Calculated properties

O-vacancy defect near the interface of an amorphous ZrO₂ film on amorphous SiO₂, 5.7 Å into the amorphous ZrO2 from interface 2, at a site bonded to 3 Zr / HISS (remark: one site in one model; the same calculation in HSE06 missed its lab check) / thermodynamic charge-state transition energy (+1/0) measured from the valence band top of amorphous ZrO₂ 4.09 eV
interstitial H near the interface of amorphous ZrO2 on amorphous Al2O3, 5.8 Å into the amorphous ZrO2 from interface 2, bonded to 1 O at charge +1, bonded to 2 Zr at charge -1 / HISS (remark: one site in one model; a metastable level in HSE06; the glass itself may hold the carrier; the H stays a proton, with its electrons on the stack's own atoms; its depth differs with its charge; the same calculation in HSE06 missed its lab check) / thermodynamic charge-state transition energy (+1/0) measured from the valence band top of amorphous ZrO₂ 5.82 eV